Computed values

Sr(0001)/Nb2O5(100) by r²SCAN+rVV10 with HSE06 band edges (remark: this method failed a lab check: a barrier's change between two metals on one substrate) => Schottky barrier to the conduction band 0.233 eV, Schottky barrier to the valence band 3.87 eV
C2/m CuAl(10-1) on R-3m NaYS2(0001), fit 2 by r²SCAN+rVV10 with HSE06 band edges (remark: this method failed a lab check: a barrier's change between two metals on one substrate) => Schottky barrier to the conduction band 0.705 eV, Schottky barrier to the valence band 2.48 eV
P-3m1 PtTe2(0001) on Pnnm Bi2O2S(021) by r²SCAN+rVV10 with HSE06 band edges (remark: this method failed a lab check: a barrier's change between two metals on one substrate) => Schottky barrier to the conduction band 0.312 eV, Schottky barrier to the valence band 1.02 eV
TiN(100)/TiS2(0001) by r²SCAN+rVV10 with HSE06 band edges (remark: this method failed a lab check: a barrier's change between two metals on one substrate) => Schottky barrier to the conduction band 0.242 eV, Schottky barrier to the valence band 0.373 eV
TiN(100)/As2Te3(001) by r²SCAN+rVV10 with HSE06 band edges (remark: this method failed a lab check: a barrier's change between two metals on one substrate) => Schottky barrier to the conduction band 0.412 eV, Schottky barrier to the valence band 0.253 eV
P-3m1 TiTe2(0001) on P-4m2 Ga2AsP(100) [zincblende (110)] by r²SCAN+rVV10 with HSE06 band edges (remark: this method failed a lab check: a barrier's change between two metals on one substrate) => Schottky barrier to the conduction band 1.43 eV, Schottky barrier to the valence band 0.331 eV
Al(110)/Cu3AsS4(010) by r²SCAN+rVV10 with HSE06 band edges (remark: this method failed a lab check: a barrier's change between two metals on one substrate) => Schottky barrier to the conduction band 0.484 eV, Schottky barrier to the valence band 0.485 eV
ScSe(100)/Sb2S3(101), coincidence cell 2 by r²SCAN+rVV10 with HSE06 band edges (remark: this method failed a lab check: a barrier's change between two metals on one substrate) => Schottky barrier to the conduction band 0.190 eV, Schottky barrier to the valence band 1.59 eV
PdCu3(100)/triclinic HfZrO4(001) [baddeleyite (001)] by r²SCAN+rVV10 with HSE06 band edges (remark: this method failed a lab check: a barrier's change between two metals on one substrate) => Schottky barrier to the conduction band 1.52 eV, Schottky barrier to the valence band 3.85 eV
Mo(110)/YF3(010) (β-YF3 type) interface by r²SCAN+rVV10 with HSE06 band edges => Schottky barrier to the conduction band 3.46 eV
Co(0001)/Ga2O3(01−12) (corundum structure) interface by r²SCAN+rVV10 with HSE06 band edges => Schottky barrier to the conduction band 1.43 eV
Pd4Se(100)/Ga2AsP(100) [zincblende (110)] by r²SCAN+rVV10 with HSE06 band edges (remark: this method failed a lab check: a barrier's change between two metals on one substrate) => Schottky barrier to the conduction band 1.06 eV, Schottky barrier to the valence band 0.698 eV
Fm-3m Cu(110) on Fd-3m La2Zr2O7(110) by r²SCAN+rVV10 with HSE06 band edges (remark: this method failed a lab check: a barrier's change between two metals on one substrate) => Schottky barrier to the conduction band 1.83 eV, Schottky barrier to the valence band 3.72 eV
ScB12(110)/MgO(100) by r²SCAN+rVV10 with HSE06 band edges (remark: this method failed a lab check: a barrier's change between two metals on one substrate) => Schottky barrier to the conduction band 1.65 eV, Schottky barrier to the valence band 5.04 eV
Nb(110)/CaF2(111) (fluorite type) interface by r²SCAN+rVV10 with HSE06 band edges => Schottky barrier to the conduction band 2.81 eV
CoPt(001)/SrWO4(001) by r²SCAN+rVV10 with HSE06 band edges (remark: this method failed a lab check: a barrier's change between two metals on one substrate) => Schottky barrier to the conduction band 1.66 eV, Schottky barrier to the valence band 4.29 eV
PrH2(111)/SnSb2Te4(0001) by r²SCAN+rVV10 with HSE06 band edges (remark: this method failed a lab check: a barrier's change between two metals on one substrate; 4f levels left out) => Schottky barrier to the conduction band -0.245 eV, Schottky barrier to the valence band 0.463 eV
P-6m2 WC(10-10) on P63mc CuI(11-20) by r²SCAN+rVV10 with HSE06 band edges (remark: this method failed a lab check: a barrier's change between two metals on one substrate) => Schottky barrier to the conduction band 2.12 eV, Schottky barrier to the valence band 0.478 eV
NiAl(110)/Rb2Se(110) by r²SCAN+rVV10 with HSE06 band edges (remark: this method failed a lab check: a barrier's change between two metals on one substrate) => Schottky barrier to the conduction band 0.933 eV, Schottky barrier to the valence band 1.70 eV
PtSi on a Ge(110) substrate by r²SCAN with HSE06 band edges => Schottky barrier to the conduction band 0.617 eV, Schottky barrier to the valence band 0.0356 eV
Sn(100)/SiO2(110) (rutile structure) interface by r²SCAN+rVV10 with HSE06 band edges => Schottky barrier to the conduction band 3.31 eV
Ta(100)/cubic LaAlO3(100), coincidence cell 2 by r²SCAN+rVV10 with HSE06 band edges (remark: this method failed a lab check: a barrier's change between two metals on one substrate) => Schottky barrier to the conduction band 0.629 eV, Schottky barrier to the valence band 4.24 eV
Ta5Si3(211)/RbSmS2(10-14) by r²SCAN+rVV10 with HSE06 band edges (remark: this method failed a lab check: a barrier's change between two metals on one substrate; 4f levels left out) => Schottky barrier to the conduction band 0.363 eV, Schottky barrier to the valence band 2.73 eV
Mo(100)/Sr4As2O(001), coincidence cell 2 by r²SCAN+rVV10 with HSE06 band edges (remark: this method failed a lab check: a barrier's change between two metals on one substrate) => Schottky barrier to the conduction band 0.140 eV, Schottky barrier to the valence band 1.61 eV